crystal; symmetry; system; method; result
rhombohedral GaBP2; R3m; +1% biaxial strain parallel to (0001); optPBE-vdW; "strain energy 2.202 meV atom⁻¹; average in-plane stress (tensile positive) 2.161 GPa"
Ga2SiTe; I-42d; +2% uniaxial strain along [001], other dimensions held; r2SCAN; "strain energy 2.983 meV atom⁻¹; uniaxial stress (+ tensile, − compressive) 1.832 GPa"